Simulation summary

* Zn₃Cs₂N₂S (space group C2): r²SCAN mean atomic volume 23.3 A^3/atom
* PbCs (space group P4₂/n): r²SCAN mean atomic volume 62.7 A^3/atom
* VCaF₇ (space group Imma): HSE06 theoretical energy band gap 3.57 eV
* SrCs₂Br₄ (space group Pbam): r2SCAN+rVV10 mass per unit volume 3.79 g/cm³, formation energy with respect to competing phases 29 meV atom⁻¹, cohesive energy of the solid 3.55 eV atom⁻¹
* AlBe₂Cl₃F₄ (space group Fmmm): r²SCAN mass per unit volume 2.28 g/cm³, formation energy with respect to competing phases 18 meV atom⁻¹, cohesive energy of the solid 4.66 eV atom⁻¹
* CrK₄AsP₂ (space group I4/m): r2SCAN+rVV10 mean atomic volume 27.3 A^3/atom
* Co₄Y₅C₈Cl₂ (space group Amm2): GGA-PBE mass per unit volume 4.79 g/cm³, formation energy with respect to competing phases 13 meV atom⁻¹, cohesive energy of the solid 6.26 eV atom⁻¹, density of states at the Fermi level 0.41 per eV per atom
* Co₅MnTa₂B₂ (space group P4/mbm): GGA-PBE theoretical energy band gap 0.00 eV